Simulation summary

alpha-silicon nitride, Li<sub>Si</sub> center, Wyckoff position 6c, coordinated by 4 N at an average distance of 1.74 Å by DFT (r2SCAN) => unpaired electrons (charge +3) 0.0, unpaired electrons (charge +2) 1, unpaired electrons (charge +1) 0.0, unpaired electrons (charge 0) 1, unpaired electrons (charge -1) 0.0, unpaired electrons (charge -2) 1
the gas-phase dissociative ionization e⁻ + MgH(OiPr) → Mg(OiPr)⁺ (rearranged) + H + 2 e⁻ by CCSD(T)//ωB97X-D3(BJ) (remark: not checked against measurements) => thermochemical threshold energy at 0 K 10.08 eV
bare Ru(0001) surface, reaction [C2H2O2]H* + RuO4 → [C2H2O2]ORuO2(OH)* at a full inhibitor layer of acetic acid (bound by AcOH → C2H3O2* + ½ H2; 7.6 per nm²), cell footprint 1.57 nm², gas pressure set to 10 Pa by transition-state theory on optB88-vdW//r2SCAN+rVV10 (remark: not checked against measurements; each molecule is taken to wait as the bound ion; from a constrained structure, not a true saddle; the adsorbed precursor is ionized, so this holds only at about one per cell; with estimated vibrations) => Arrhenius activation energy of the reaction from the adsorbed state (250 °C) 1.35 eV, log10 of the rate constant of the reaction from the adsorbed state in s⁻¹ (250 °C) -1.7, log10 of the forward rate per site in s⁻¹, ignoring the reverse reaction (250 °C) -2.6
gaseous Hf(vinyl)(OMe)3 by PBE0-D3(BJ) => dipole moment 1.90 D, HOMO energy -7.19 eV, theoretical HOMO-LUMO gap 6.84 eV, zero-point energy 433.3 kJ/mol, standard entropy at 298 K 536 J/(mol K), harmonic wavenumber of the strongest infrared band 1224 cm-1
a free-standing (001) film of 6 cation layers cut from polar orthorhombic (Pca21) HfO2, polar axis c, 1×2 cell, with 2 × (OH⁻ added on the positive face and H⁺ added on the negative face), doped with 1 Si for Hf per 52 Å² cell, dopants in the outermost cation layer at the polarization's negative face by r2SCAN on r2SCAN+rVV10 geometries (remark: the same calculation in r2SCAN+rVV10 missed its lab check; includes a lasting rearrangement of the host) => segregation energy from the film's middle (negative if favorable) -2.243 eV per Si
the gas-phase dissociative electron attachment e⁻ + SnPhCl3 → SnCl3⁻ + Ph by PBE0-D3(BJ)//ωB97X-D3(BJ) (remark: not checked against measurements) => thermochemical threshold energy at 0 K -0.84 eV
zinc blende gallium arsenide, Vac<sub>As</sub> center, spin magnetic moments of 0 and 1 μB in charge states +3 and +2, respectively by DD-r2SCAN (remark: one charge is never the lowest (negative U)) => transition level above valence band (+3/+2) 0.19 eV, transition level below conduction band (+3/+2) 1.16 eV
clean TiN(100) surface, reaction MoOF4 → MoOF3* + F* at a full inhibitor layer of butanethiol (bound by BuSH → C4H9S* + ½ H2; 5.6 per nm²), less one molecule per cell,, cell footprint 1.78 nm², gas pressure set to 10 Pa by transition-state theory on rev-vdW-DF2//r2SCAN+rVV10 (remark: not checked against measurements; from a constrained structure, not a true saddle; the adsorbed precursor is ionized, so this holds only at about one per cell; the inhibitors move aside, over an unknown barrier; the product can fall back, so it assumes a further step that takes 1 s; the reference layer relaxed to a lower form; the top may be a constrained point on the way into the layer; with estimated vibrations) => log10 of the net rate per site in s⁻¹, ignoring competing reactions (250 °C) 0.9, log10 of the net rate per site in s⁻¹, ignoring competing reactions (400 °C) -2.5, log10 of the net rate per site in s⁻¹, ignoring competing reactions (550 °C) -4.6
Cl adsorbed on clean Cu(111), coverage 9.1 nm⁻², removal of one surface atom as Cu(g), 0.66 nm² supercell by RPBE//r2SCAN+rVV10 (remark: not checked against measurements; an upper bound) => removal energy (at the easiest site found, with any ligands taken from the surface) 3.03 eV
one F atom filling a single Ni vacancy 0.5 Å beneath the Ni/Si-terminated (111) facet of NiSi, indexed with b < a < c, F off-site after relaxation by RPBE on rescaled rev-vdW-DF2 geometries (remark: the same calculation in rev-vdW-DF2 missed its lab check on pure metals; a host atom moved far off its site; metastable, as the impurity lies lower away from the site) => substitution energy (F taken from gaseous HF minus ½ H2, Ni returned to ferromagnetic solid Ni) 0.37 eV, segregation energy (from the like site 4.0 Å deep, negative if this site is favored) -3.09 eV
OH-terminated α-cristobalite SiO<sub>2</sub>(101) bearing 4.9 single Si–OH groups per square nanometer, surface O atom (bonded to Si, and to Ta of the adsorbate; 0.3 Å below the adsorbate-free surface's top heavy atom) beside the adsorbed product of the step O-H* + TaCl5 → O-TaCl4* + HCl, coverage = 0.61/nm2 by r2SCAN+rVV10 (remark: the product may have lower forms) => bond length O-Si 1.64 Å, bond length O-Ta (to the adsorbate) 1.90 Å
bare Ir(111) surface, MoCl5 adsorbed, surface cell area 1.02 nm² by transition-state theory on rev-vdW-DF2//r2SCAN+rVV10 (remark: this method missed its lab check on desorption) => Arrhenius activation energy of molecular desorption (250 °C) 3.37 eV, log10 of the rate constant of molecular desorption in s⁻¹ (150 °C) -21.1, log10 of the rate constant of molecular desorption in s⁻¹ (250 °C) -13.4, log10 of the rate constant of molecular desorption in s⁻¹ (350 °C) -8.2, log10 of the rate constant of molecular desorption in s⁻¹ (450 °C) -4.5
wurtzite GaN with 33.3% Gd on the cation sublattice, film orientation (0001), -3% biaxial strain, single quasi-random Ga<sub>32</sub>Gd<sub>16</sub>N<sub>48</sub> supercell, mono-domain by DFT (PBEsol) (remark: the same calculation in r2SCAN+rVV10 missed its lab check) => piezoelectric constant d33,f of a clamped film (along its normal) 2.71 pm/V
gaseous MoH(OSi(OSiH3)3)F4 by ωB97X-D3(BJ) => dipole moment 2.87 D
amorphous In-Ga-Zn-O (In:Ga:Zn = 1:1:4), O atom (bonded to 1 In and 3 Zn at 1.89 to 2.38 Å), quenched structure 1, no defects by LAK on r2SCAN geometries (remark: such values missed their lab check; a learned potential made the glass) => quadrupole coupling C_Q of ¹⁷O 2.44 MHz
InGaZnO<sub>4</sub> quenched into the amorphous state at 270 K ps⁻¹, O atom (neighbours Zn at 1.96 Å (which has 4 O), Zn at 1.99 Å (5 O), In at 2.08 Å (4 O), Zn at 2.16 Å (4 O); 3.14 Å from the defect) at an O vacancy holding one H (charge +1; as H on metal; the missing O was bonded to 2 In and 1 Ga; nearest metals Ga at 1.5 Å, In at 2.2 Å, In at 2.7 Å, Ga at 3.5 Å and Ga at 3.6 Å) by DFT (r2SCAN) (remark: such values missed their lab check; a learned potential made the glass) => quadrupole coupling C_Q of ¹⁷O -3.25 MHz, field-gradient asymmetry η 0.65